[PET-OMat, Reuss's bound at 300 K (on a structure that the potential relaxed and DFT didn't)] monoclinic Li3NiUO5 (space group Cm, monoclinic): Reuss bulk modulus at 300 K from a machine-learning interatomic potential = 92 GPa